DFT results

DFT-PBEsol run on Y2IrSi2 in C2/m, monoclinic, Zn-for-Si substitution (next to 1 Ir, 1 Si and 7 Y), 1-in-12 replacement (remark: doubtful: the average over energy may be far from the value at the Fermi level itself, and can even change the other way) finished: electronic density of states near the Fermi level (within about 0.4 eV) = 0.591 states/eV per atom